Computed values

Calculations on Cd1 O2 Sr1 [#166] with GGA-PBEsol yield a low-frequency dielectric constant of 19.

Calculations on MgMoN$_2$ [P6$_3$/mmc] (+4.5% biaxial strain in (10$\bar{1}$0), no Poisson relaxation) with GGA-PBEsol yield a low-frequency dielectric constant of 19.

Calculations on MgSnP2 [I-42d] with r²SCAN yield a low-frequency dielectric constant of 11.

Calculations on RbCdBiBr$_3$Cl$_3$ [P1] with GGA-PBEsol yield a low-frequency dielectric constant of 9.

Calculations on Mg1 Na2 Si1 Te4 [#121] with GGA-PBEsol (remark: doubtful) yield a low-frequency dielectric constant of 14.

With r²SCAN+D3(BJ)-ATM, we obtain for TiGeO$_4$ [Cmmm] a low-frequency dielectric constant of 52.

With GGA-PBEsol, we obtain for Ba$_2$LaTaO$_6$ [R$\bar{3}$] a low-frequency dielectric constant of 51. Experiment gives Ba2LaTaO6 (phase not stated) a static permittivity of 37.1 (ceramic, microwave frequency).

With r²SCAN, we obtain for wolframite-type magnesium tungstate [P2/c] (+2.25% [100]/[010] shear strain) a low-frequency dielectric constant of 13. Measurements on unstrained MgWO4 (P2/c) find a static permittivity of 18 (298 K, eps22 component, 5-500 kHz).